Calculated properties

[PBEsol] IrTiHf2O8 (010) surface in Cmm2, 10.1 Å film: surface energy σ = 1.03 J m⁻²
[HISS] Zn3HgCdTe5 (11-20) surface in R3m, 6.6 Å film: ionization energy = 5.90 eV
[r²SCAN] MoSSe, Sb_Se center in a sheet, 1 in 12 (remark: doubtful): electron affinity (EA) = 5.39 eV
[MGGAC] BiGaSr4 in C2/c, In_Bi center, 1 in 4: electronic density of states near the Fermi level (within about 0.4 eV) = 0.568 states/eV per atom